Computed values

3R-molybdenum diselenide, ε_[0001] = -1%, uniaxial by rev-vdW-DF2 → hole effective mass (harmonic mean over directions) 0.922 m0, energy relative to the unstrained structure 0.385 meV per atom, uniaxial normal stress (compression negative) -0.469 GPa; vs observed: MoSe2 (phase not stated): hole mass 0.67 m_e (monolayer, spin-resolved, lighter of two spin-split valence bands)
MgSc2HfO6 (R3) by SCAN (remark: doubtful) → hole effective mass (harmonic mean over directions) 2.675 m0
LiHg2InSe2S2 (P-4, no. 81), under biaxial strain of +1% in the (001) plane by r2SCAN → hole effective mass (harmonic mean over directions) 0.344 m0, energy relative to the unstrained structure 0.639 meV per atom, mean biaxial stress (tension positive) 0.429 GPa
pyrite-type platinum pernitride, ε_[001] = +1.5%, uniaxial by mTASK (remark: doubtful) → hole effective mass (harmonic mean over directions) 0.229 m0
Hg3Be2S5 (R3m) by rMS-RPBEl → hole effective mass (harmonic mean over directions) 0.258 m0
HgPtF6 (R-3, no. 148) by r2SCAN (remark: doubtful) → hole effective mass (harmonic mean over directions) 3.067 m0
Ta2In2O2BrCl7 (P1, no. 1) by r2SCAN+rVV10 → hole effective mass (harmonic mean over directions) 0.629 m0
tetracyanoethylene (P2_1/c, no. 14), under biaxial strain of +1.6% in the (010) plane by PBEsol+D3(BJ) (remark: doubtful) → hole effective mass (harmonic mean over directions) 2.357 m0